{"compound": "Nb2O5", "space_group": "I4/mmm", "method": "PBE0@PBE", "calculated bandgap [eV]": 3.58, "measured": "Nb2O5 (phase not stated): band gap = 3.4 eV (n-type)"}
{"compound": "HfRb₄Se₄", "space_group": "P4̄3m, cubic", "method": "optB88-vdW", "calculated bandgap [eV]": 2.50}
{"compound": "CaAl2TiO6", "space_group": "R32", "method": "GW (G₀W₀@PBE)", "calculated bandgap [eV]": 3.76}
{"compound": "Ge₃Si₃N₈", "space_group": "P6̄, hexagonal", "system": "under uniaxial strain of +1% in the [0001] direction, other dimensions fixed", "method": "HSE06@PBE", "calculated bandgap [eV]": 4.63}
{"compound": "WMo2Si6", "space_group": "C222", "system": "-1.6% uniaxial strain along [010]", "method": "LDA", "calculated bandgap [eV]": 0.00}
{"compound": "Al₇PAs₅Sb", "space_group": "R3m, rhombohedral", "method": "HSE03", "calculated bandgap [eV]": 0.84}
{"compound": "PdCs₂F₆", "space_group": "Fm3̄m, cubic", "method": "HSE06@PBE", "calculated bandgap [eV]": 4.51}
{"compound": "YCs₃Br₆", "space_group": "Fm3̄m, cubic", "system": "at 3 GPa", "method": "PBE0", "calculated bandgap [eV]": 6.26}
{"compound": "GeSi₃C₃Sn", "space_group": "Cm, monoclinic", "system": "+0.5% (100) biaxial strain", "method": "r2SCAN", "calculated bandgap [eV]": 0.00}
{"compound": "tin dioxide", "space_group": "P6₄22, hexagonal", "method": "HSE06@PBE", "calculated bandgap [eV]": 3.69, "measured": "SnO2 (phase not stated): band gap = 3.5 eV (before swift heavy ion irradiation)"}
{"compound": "AlIn₂ScO₆", "space_group": "R3, rhombohedral", "system": "+2% uniaxial strain parallel to [0001]", "method": "PBE0", "calculated bandgap [eV]": 4.95}
{"compound": "Sn₂ZnMg₃O₈", "space_group": "R3̄m, rhombohedral", "method": "HSE06", "calculated bandgap [eV]": 3.05}
{"compound": "VN", "space_group": "P63/mmc", "system": "+1% biaxial strain in the (0001) plane", "method": "PBE", "calculated bandgap [eV]": 0.00, "measured": "unstrained VN (NaCl type, Fm-3m): band gap = 0 eV (a metal, no gap)"}
{"compound": "Sn₂Pb₂TeSSe₂", "space_group": "P4/mmm, tetragonal", "system": "(100) in-plane biaxial strain of +1.5%, no out-of-plane cell relaxation", "method": "r2SCAN", "calculated bandgap [eV]": 0.00}
{"compound": "indium telluride chloride", "space_group": "P6₃mc, hexagonal", "method": "PW91", "calculated bandgap [eV]": 0.62}
{"compound": "wurtzite AlN", "space_group": "P63mc", "system": "at 6 GPa", "method": "r2SCAN+D4", "calculated bandgap [eV]": 5.19, "measured": "AlN (2H, P63mc) at ambient pressure: band gap = 6.2 eV (300 K)"}